MACE-MPA-0 (machine-learned potential) run on calcium mercury tin selenide (CaHgSnSe₃) (P6̄, #174) (remark: without LO-TO splitting) finished: highest zone-center phonon frequency = 242 cm-1
CHGNet 0.3.0 (machine-learned potential) run on Ta₃SiC₄ (P4̄3m, #215), uniaxial strain ε = +2% along [001] finished: volume = 13 Å³/atom
PW91 run on ordered Ru₂Si₀.₅Ge₀.₅ (P6̄m2, #187) finished: density of states within about 0.2 eV of the Fermi level = 1.419 states/eV per atom, spin polarisation near the Fermi level = -22.95 %, largest spin moment on one atom = 0.416 μB
DFT-LDA run on cubic perovskite NbSrO₃, lattice parameters set to BaNbO₃ values finished: density of states within about 0.2 eV of the Fermi level = 0.256 states/eV per atom
PET-OMat-S (machine-learned potential) run on Nb₃TaAs₂P₂ (Cm, #8) finished: bulk modulus = 177 GPa
DFT (PBE) run on ZrPtSe3Te, sheet, +2% biaxial strain in its plane (remark: doubtful) finished: electron affinity = 4.5 eV
DFT (PBEsol) run on intermetallic Fe₃PdNi₂ (C2/m, #12) finished: density of states within about 0.2 eV of the Fermi level = 0.841 states/eV per atom, spin polarisation near the Fermi level = -56.39 %, largest spin moment on one atom = 2.715 μB
DFT (PBEsol) run on Al₂Ga₂AsSb₃ (P4̄m2, #115) finished: lattice constant a = 4.265 Å, lattice constant c = 12.08 Å, density = 4.790 g/cm³, mean distance to the nearest neighbour = 2.597 Å